DFT results

CNSF5 (No. 62) by r2SCAN+rVV10 => hole polaron level above the VBM 3.73 eV, energy gain upon hole self-trapping 1.253 eV
Bi2Te2O7 (No. 12) by DFT (r2SCAN) => hole polaron level above the VBM 1.52 eV, energy gain upon hole self-trapping 0.425 eV
Zr3SiO8 (No. 121) by DFT (r2SCAN) => hole polaron level above the VBM 1.46 eV, energy gain upon hole self-trapping 0.49 eV, STH level depth on oxygen 1.46 eV
Ag2ZnSiO4 (No. 7) by DFT (r2SCAN) => hole polaron level above the VBM 1.32 eV, energy gain upon hole self-trapping 0.53 eV
Ba2V2O7 (P-1) by DFT (r2SCAN) => hole polaron level above the VBM 1.95 eV, energy gain upon hole self-trapping 0.70 eV, STH level depth on oxygen 1.95 eV
Ba2Ca(BO3)2 (No. 12) by DFT (r2SCAN) => hole polaron level above the VBM 1.91 eV, energy gain upon hole self-trapping 0.705 eV
strontium peroxide (No. 139) by DFT (r2SCAN) => hole polaron level above the VBM 2.30 eV, energy gain upon hole self-trapping 0.98 eV, STH level depth on oxygen 2.30 eV
ordered Sn0.5Ge0.5O2 (No. 65) by DFT (r2SCAN) => hole polaron level above the VBM 1.43 eV, energy gain upon hole self-trapping 0.302 eV